Cu3La2Si5 (#72) by r2SCAN -> ε′(633 nm) -0.54, absorptive part ε_2 of the complex permittivity for 633 nm light 24
C15H19NO4 (P-1) by r2SCAN+rVV10 -> average electron effective mass 15.00 m₀